Computed values

## γ-SeO2 (Pmc21), -1% biaxial strain in the (001) plane
rev-vdW-DF2 results
theoretical band gap: 3.46 eV

## Cd2TiZn (P4/mmm, #123)
WC results
theoretical band gap: 0.00 eV

## CrFeIr2 (Pmmm), +3% biaxial strain in the (001) plane, other dimensions held
TM results
remark: doubtful
net moment: 0.38 μB per atom

## Al4Fe (I4/m, #87)
HSE06 results
remark: without LO-TO splitting
top optical phonon: 410 cm⁻¹

## Pt3Ru4 (Imm2, #44)
GAM results
density of states within about 0.2 eV of the Fermi level: 1.153 states/eV per atom

## LuVO3 (Pnma), at 5 GPa
r²SCAN results
volume: 10.7 Å³ per atom

## ordered Sr0.5Ca0.5Y2O4 (F-43m, #216), under biaxial strain of -0.8% in the (001) plane
GGA-PBEsol results
remark: doubtful
hole mass (harmonic mean over directions): 1.524 m_e

## GdSnO (P4/nmm)
MACE-MPA-0 (machine-learned potential) results
lowest optical phonon at the zone centre (negative if imaginary): 36.61 cm⁻¹

## LaCr12 (I4/mmm)
PET-OMat-S (machine-learned potential) results
elastic constant C44: 51.25 GPa
Poisson's ratio (Hill average): 0.384
longitudinal speed of sound in a polycrystal: 5.416 km/s
transverse speed of sound in a polycrystal: 2.349 km/s
elastic Debye temperature: 332.5 K

## Br6NbV (Fm-3m, #225), at a pressure of 1 GPa
TM results
net moment: 0.25 μB per atom

## DyNiRu (Imma, #74), -3.6% biaxial strain in (100), no Poisson relaxation
GGA-PBEsol results
remark: doubtful: the cells may be in different spin or electronic states, so their differences needn't come from the stated change
density of states within about 0.2 eV of the Fermi level: 2.670 states/eV per atom
spin polarisation near the Fermi level: -72.65 %
largest spin moment on one atom: 4.722 μB
energy relative to the unstrained cell: 48.82 meV/atom

## LiCrS2 (C2/m)
HSE06 results
theoretical band gap: 2.11 eV

## ordered Mg0.5Cd0.5Se0.5Te0.5 (R3m, #160)
r²SCAN results
mean electron mass: 0.16 electron masses

## ordered In0.5Ga0.5S0.5Se0.5 (P63mc, #186)
rev-vdW-DF2 results
volume: 25.7 Å³ per atom

## Ba2Ca2CuZn (Amm2, #38)
GGA-PBEsol results
density: 3.796 g/cm³
mean distance to the nearest neighbour: 3.005 Å
lattice constant a: 4.342 Å
lattice constant b: 4.272 Å
mean distance from the Cu site to its 2 nearest neighbours: 2.550 Å

## Ba2O9SrTiZr2 (P-3m1, #164)
SCAN results
mean electron mass: 0.66 electron masses